DFT results

* NiSi2, open step along [11-2] on the (111) surface, fluorite structure, unreconstructed, terrace ending in a whole Si-Ni-Si layer, one layer high, from the vicinal (132) surface with terraces 7.6 Å wide, lowest-energy edge termination in PBEsol at midway chemical potentials, whose least coordinated atom is Si with 5 neighbours, stoichiometric: PBEsol (remark: such dipoles came out smaller than the few measured ones) step-induced dipole moment μ per edge repeat (μ > 0 lowers the work function) -0.359 D
* hexagonal ruthenium (space group P6_3/mmc), step running along [-12-10] that results from misorientation towards (0001) on the (10-11) surface, unreconstructed, terrace ending in a close pair of planes, one layer high, from the vicinal (30-34) surface with terraces 15.6 Å wide, second lowest-energy edge termination in PBEsol, whose least coordinated atom is Ru with 7 neighbours: PBEsol (remark: such dipoles came out smaller than the few measured ones) step-induced dipole moment μ per edge repeat (μ > 0 lowers the work function) 0.191 D